{"compound": "La2TeSeS", "space_group": "P2/m", "method": "LDA", "remark": "doubtful: it includes the strain energy of another functional's geometry", "energy of formation [eV/atom]": -1.73}
{"compound": "tetragonal BeCdSn₂Bi₄", "space_group": "I4̄", "method": "LDA", "density of states within about 0.2 eV of the Fermi level [states/eV per atom]": 0.120}
{"compound": "cubic Ag₃VTe₄", "space_group": "P4̄3m", "method": "LDA", "calculated smallest direct gap [eV]": 0.799}
{"compound": "rhombohedral AlGaAsSb", "space_group": "R3m", "method": "r²SCAN", "calculated band gap [eV]": 0.00}
{"compound": "TiNb3", "space_group": "Fm-3m", "method": "r²SCAN", "density of states within about 0.2 eV of the Fermi level [states/eV per atom]": 1.761, "mean Fermi velocity [10⁵ m/s]": 4.167}
{"compound": "tetragonal NiPt₅Fe₂", "space_group": "I4/mmm", "system": "-3.6% (001) biaxial strain, out-of-plane dimension fixed", "method": "HISS", "remark": "doubtful: the run may have ended in a false, metastable or unconverged electronic or spin state", "density of states within about 0.2 eV of the Fermi level [states/eV per atom]": 0.268, "spin polarisation near the Fermi level [%]": -26.82, "largest spin moment on one atom [μB]": 3.780, "energy relative to the unstrained cell [meV/atom]": 57.23, "mean in-plane stress, positive in tension [GPa]": -19.85}
{"compound": "orthorhombic Cu₂In₄BiSbTe₄", "space_group": "C222", "method": "r2SCAN0", "volume [Å³/atom]": 32.0}
{"compound": "TaNbWMo", "space_group": "I4/mmm", "method": "MACE-MPA-0 (machine-learned potential)", "remark": "without LO-TO splitting", "top optical phonon [cm-1]": 233}
{"compound": "α-SrSiO3", "space_group": "C2/c", "system": "+3.6% biaxial strain in the (001) plane", "method": "r²SCAN", "remark": "without LO-TO splitting", "top optical phonon [cm-1]": 1135}
{"compound": "ZrTaSnTe6", "space_group": "P3m1", "method": "r²SCAN", "remark": "doubtful: it includes the strain energy of another functional's geometry", "energy of formation [eV/atom]": -0.49}
{"compound": "cubic TiRuNiAl", "space_group": "F4̄3m", "system": "at the lattice parameters of TiFeNiAl", "method": "HSE03", "net moment [μB/atom]": 0.25}
{"compound": "tetragonal In₂Ga₂BAs₅", "space_group": "I4̄m2", "method": "LDA", "elastic constant C44 [GPa]": 48.63, "Poisson's ratio (Hill average)": 0.280, "Vickers hardness (empirical estimate) [GPa]": 5.735, "longitudinal speed of sound in a polycrystal [km/s]": 4.695, "transverse speed of sound in a polycrystal [km/s]": 2.596, "elastic Debye temperature [K]": 306.3}
{"compound": "SnPtS2TeSe", "space_group": "C2/m", "method": "SCAN+rVV10", "remark": "doubtful: it includes the strain energy of another functional's geometry", "energy of mixing from SnPtS2Te2 and SnPtS2Se2 in the P2/m structure [meV/atom]": -0.162}
{"compound": "hexagonal Ti₄CuGaC₂", "space_group": "P6̄m2", "method": "PBEsol", "remark": "without LO-TO splitting", "top optical phonon [cm-1]": 648}
{"compound": "orthorhombic Mg₃Rh₂Au", "space_group": "Cmmm", "method": "PET-OMat-S (machine-learned potential)", "shear modulus (Hill average) [GPa]": 55.97, "Young's modulus (Hill average) [GPa]": 142.5, "Poisson's ratio (Hill average)": 0.273, "longitudinal speed of sound in a polycrystal [km/s]": 4.656, "transverse speed of sound in a polycrystal [km/s]": 2.600, "elastic Debye temperature [K]": 342.7}
{"compound": "cubic WRu₂Zn", "space_group": "Fm3̄m", "system": "at 10 GPa", "method": "PBEsol", "lowest optical phonon at the zone centre (negative if imaginary) [cm⁻¹]": 152.7}